Simulation summary

Crystal	Space group	Case	Theory	Remark	Isotropic hyperfine coupling constant of ¹⁷⁷Hf [MHz]	Dipolar ¹⁷⁷Hf hyperfine coupling constant T (A∥ = a_iso + 2T) [MHz]
monoclinic hafnia	P2_1/c, No. 14	Ir substitutional on Hf, charge -2, spin 1/2, about C1 symmetry, nucleus: Hf with 7 O at 2.04 to 2.21 Å, 3.56 Å from the atom with the most spin	HSE06 hybrid DFT	hardly checked against measurements for such a metal; this charge is never the stable one; the isotropic part lacks core polarization	4.97	0.43